First-principles data

Compound	Case	Method	Result
h-BN	magnesium on the boron site neighboring carbon on the boron site (MgB–CB), at the measured lattice, charge +1, spin 1/2, about C1 symmetry, nucleus: B with 3 N at 1.43 to 1.46 Å, 1.43 Å from the atom with the most spin	HSE06	quadrupole coupling eQVzz/h of ¹¹B 3.62 MHz; field-gradient asymmetry η 0.13; net spin on the atom (in its Voronoi cell) 0.009 electrons; net s spin on the atom (in its PAW sphere) -0.001 electrons; net p spin on the atom (in its PAW sphere) 0.002 electrons
wurtzite AlN	scandium on the aluminum site neighboring boron on the aluminum site (ScAl–BAl), charge -1, spin 1/2, about C1 symmetry, nucleus: B with 4 N at 1.55 to 1.72 Å, part of the defect, 3.14 Å from the atom with the most spin	r²SCAN on HSE06 geometries	quadrupole coupling eQVzz/h of ¹¹B -0.99 MHz; net spin on the atom (in its Voronoi cell) 0.030 electrons